Computed values

Sn2GeSiO8 in No. 2 was studied in PBEsol+D3, where its formation energy from the elements equals -1.93 eV atom⁻¹.
A film, in (010) orientation, of lanthanum yttrium oxide (~8 Å thick, indexed on the ordered crystal's axes, outermost La replaced by Sc) was studied in r2SCAN meta-GGA, where its ionisation energy equals 5.08 eV.
TaV3Nb2N6 in P-6 was studied in PET-OMat-S (machine-learned potential), where its polycrystalline shear wave velocity equals 4.429 km/s and its Debye temperature from elastic constants equals 667.4 K.
Within GGA-PBEsol, the (11-20) surface of Al2CO in R3m (8.1 Å film) is found to have an EA of 4.78 eV.
ScFeO3 in No. 155 was studied in r2SCAN meta-GGA (remark: not the ground state), where its net magnetization equals 1.00 μ_B/atom.
Within GGA-PBE, BaAg2S2 (11-20) in No. 164 (8.8 Å thin film) is found to have an EA of 3.02 eV.
Mg2PCl (11-20) in No. 187 (6.7 Å thin film) was studied in PBE0@PBE, where its ionisation energy equals 5.80 eV.
Ag incorporated on the Sn sublattice (site 2 of 2) in a sheet of CdSn3O4 (with 16.7% silver) was studied in PBE+D3(BJ), where its density of states within about 0.4 eV of the Fermi energy equals 0.274 states/eV per atom.
Within r2SCAN meta-GGA, L12 FeCu3 (remark: not the ground state) is found to have a largest local spin magnetic moment μ_spin of 2.914 μ_B.
S incorporated on the N sublattice in NbZrN2 in No. 187 (substituted fraction x = 1/18) was studied in r2SCAN meta-GGA, where its substitution energy E_sub equals 2.69 eV.
Within r2SCAN meta-GGA, Li incorporated on the Zn sublattice in ordered Mg0.5Zn0.5O in No. 166 (substituted fraction x = 1/8) is found to have a total spin moment ms of the cell of 0.999 μ_B and a largest local spin magnetic moment μ_spin of 0.134 μ_B.
TiMoN2 in No. 164 was studied in GGA-PBEsol, where its C13 equals 183.7 GPa, its C33 equals 798.0 GPa, its C44 equals 271.9 GPa, its ν_VRH equals 0.223, its longitudinal sound velocity vl (polycrystalline) equals 9.281 km/s and its polycrystalline shear wave velocity equals 5.543 km/s.
TiS2 in P-3m1 was studied in PBE+D2, where its mean Fermi speed equals 3.336 10⁵ m/s.
When Li (Im-3m) is measured, a = 3.51 Å and the density is 0.53 g/cm³ (bcc, 298 K). Within GGA-PBEsol, body-centered cubic lithium is found to have a cell length a of 3.444 Å, a D_calc of 0.564 g/cm³, an average nearest-neighbor distance ⟨dNN⟩ of 2.982 Å and an average distance from Li to its 8 nearest neighbors of 2.982 Å.
Within GGA-PBE, Li2HgI4 in No. 111 is found to have a cell length a of 6.535 Å and a c-axis lattice parameter of 6.299 Å.
Within MACE-MPA-0 (machine-learned potential), a neutral Ga vacancy (next to 2 As and 2 Sb) in InGa3Sb3As in Amm2 (32-atom cell, from the pure elements) is found to have a ΔEf of 1.33 eV.